RPBE at r2SCAN's lattice predicts that a germanium–nitrogen defect pair (Ge$_{Al}$–N$_{i}$) in aluminium nitride (AlN) (Cs-symmetric defect, net charge +1) has a nitrogen–nitrogen bond distance in the defect centre of 1.361 angstrom. r2SCAN+rVV10 predicts that an N atom (bonded to N) of intact adsorbed N2 on clean (0001) surface of β-Si$_3$N$_4$ (surface coverage 0.67 nm⁻²) (remark: the surface is metastable, as it has a lower form) has a N-N bond distance of 1.09 angstrom and a height relative to the topmost heavy atom of the surface before adsorption of 2.3 angstrom.